Computed values

We ran RPBE on HfSiO<sub>4</sub> (hafnium orthosilicate) (P2, No. 3) (+3% [001]/[010] shear strain) and found that its calculated bandgap energy is 4.95 eV. In the lab, unstrained HfSiO4 (amorphous) shows a band gap of 6.0 eV.
We ran MS2 on a two-dimensional (2D) nanosheet of GeBiSbS<sub>4</sub> (remark: doubtful: so small a gap may close between the k-points) and found that its calculated bandgap energy is 0.08 eV.
We ran HSE06@PBE on ordered Sn<sub>0.5</sub>Ge<sub>0.5</sub>Si<sub>2</sub>N<sub>4</sub> (Pm, No. 6) (uniaxially strained by +1.2% along [100]) and found that its calculated bandgap energy is 4.03 eV.
When Al2PAs (R3m) (+0.5% biaxial strain in the (0001) plane) is calculated with HSE06@PBE, the calculated bandgap energy is 2.09 eV.